crystal	space group	system	measured	method	remark	result
NiRuSiSn	Pmn2₁	-	-	SevenNet-l3i5 (machine-learned potential)	-	shear modulus (Hill average) 38.11 GPa; Young's modulus (Hill average) 105.3 GPa; highest zone-centre vibration of the computed cell 380.6 cm⁻¹
2H-tungsten diselenide	P6₃/mmc	v_W⁰ center, 24 atoms/cell	-	DFT (PBE)	doubtful: the moment doesn't fit the electron count, so bands are partly filled on this k-mesh	net spin moment of the cell 0.747 μB; largest spin moment on one atom 0.131 μB
Bi3SbSe3Te3	-	sheet	-	HSE06 hybrid DFT	-	theoretical band gap 1.36 eV
CdHgSSe	R3m	(112̄0) face, 8.4 Å slab	-	MACE-MPA-0 (machine-learned potential)	-	surface energy 0.19 J/m2
FeMnNi₆	P4/mmm	-	-	DFT (PBEsol)	-	net moment 1.22 μB/atom
Al₂N₃Y	P3̄m1	N_Al⁰ center, 24-atom simulation cell, with respect to the elemental phases	-	DFT (PBE)	-	defect formation energy 8.91 eV
NaCl-type tin telluride	-	(110) face, 9.0 Å slab	SnTe (cubic, Fm-3m): electron affinity 4.5 eV (298 K)	DFT-LDA	-	electron affinity 4.13 eV
AlAs₂In₂P	Cm	-	-	PBE+D3(BJ)	-	theoretical widest gap near the Fermi level 0.619 eV; theoretical gap between filled and empty levels 0.619 eV
C₃Hf₂Ti	I4/mmm	(110) face, 4.5 Å slab	-	DFT (PBEsol)	-	work function 3.39 eV
GeSn	P6₃mc	(101̄0) face, H-capped slab of thickness 7.5 Å	-	DFT (PBEsol)	-	surface energy relative to the bulk and H2 molecules 0.361 J/m²
Sb₄SeTe₅	C2/m	ultrathin sheet, 2-layer slab	-	HSEsol	-	ionization energy 4.98 eV
CaGa₃Si	I4mm	(100) face, 6.8 Å slab	-	PBE+D3	-	work function 3.96 eV
In2Ga3As5	C2	-	-	r2SCAN meta-GGA	-	mean electron mass 0.03 m_e
CNNbTa	R3m	-	-	DFT (PBEsol)	-	volume 10.8 Å³/atom
L12 NiPt₃	-	-	-	DFT (PBEsol)	-	spin polarisation near the Fermi level -27.11 %; shear modulus (Hill average) 97.65 GPa; Young's modulus (Hill average) 261.6 GPa; largest spin moment on one atom 0.643 μB
HfNi₂Sn₂Zr	R3m	-	-	PET-OMat-S (machine-learned potential)	-	lowest optical phonon at the zone centre (negative if imaginary) 111.3 cm⁻¹